Simulation summary

InGaZnO4 (R3m) with Ti on 11.1% of the Zn sites (1.4×10²¹ cm⁻³), crystal with Ga and Zn in separate layers, periodic array of neutral dopants, at the undoped r2SCAN lattice, no spin-orbit coupling by HSE06 on r2SCAN geometries (remark: not checked against measurements) => mean energy of the second-lowest majority-spin Ti d level in the conduction band (above the valence band edge) 6.23 eV, bottom of the second-lowest majority-spin Ti d level in the conduction band (above the valence band edge) 6.17 eV, top of the second-lowest majority-spin Ti d level in the conduction band (above the valence band edge) 6.35 eV, filling of the second-lowest majority-spin Ti d level in the conduction band 0.0 %, share on Ti of the second-lowest majority-spin Ti d level in the conduction band 70 %
ZnO:Ti (P63mc, [Ti] = 2.6×10²¹ cm⁻³, 6.25% of Zn sites), periodic charge-neutral doping, pristine r2SCAN lattice constants, SOC not included by HSE06 on r2SCAN geometries (remark: not checked against measurements) => mean energy of the second-lowest majority-spin Ti d level in the conduction band (above the valence band edge) 4.65 eV, bottom of the second-lowest majority-spin Ti d level in the conduction band (above the valence band edge) 4.61 eV, top of the second-lowest majority-spin Ti d level in the conduction band (above the valence band edge) 4.70 eV, filling of the second-lowest majority-spin Ti d level in the conduction band 0.0 %, share on Ti of the second-lowest majority-spin Ti d level in the conduction band 82 %